formula	method	remark	result
Ge/Al₀.₆₂₅Ga₀.₃₇₅As₀.₆₈₇₅P₀.₃₁₂₅ interface on Ge(110)	HSE06 + spin-orbit coupling	this method failed a lab check: barrier for electrons	conduction band lineup (Al₀.₆₂₅Ga₀.₃₇₅As₀.₆₈₇₅P₀.₃₁₂₅ measured from Ge) 0.163 eV
InAlAs (In content 81.25%)/In₀.₄₃₇₅Ga₀.₅₆₂₅As₀.₆₈₇₅Sb₀.₃₁₂₅ interface on InP(001)	HSE06 + spin-orbit coupling	-	conduction band lineup (In₀.₄₃₇₅Ga₀.₅₆₂₅As₀.₆₈₇₅Sb₀.₃₁₂₅ measured from In₀.₈₁₂₅Al₀.₁₈₇₅As) 0.057 eV; valence band lineup (In₀.₈₁₂₅Al₀.₁₈₇₅As measured from In₀.₄₃₇₅Ga₀.₅₆₂₅As₀.₆₈₇₅Sb₀.₃₁₂₅) -0.406 eV; theoretical bandgap of In₀.₈₁₂₅Al₀.₁₈₇₅As 0.751 eV; theoretical bandgap of In₀.₄₃₇₅Ga₀.₅₆₂₅As₀.₆₈₇₅Sb₀.₃₁₂₅ 0.401 eV